1. GeHfO4 (Cmmm): GGA-PBEsol static dielectric constant 20
2. C40 NbSi2 (P6422), -3.6% biaxial strain in the (0001) plane: r²SCAN ε_⊥ (normal to the (0001) plane) 1.474 %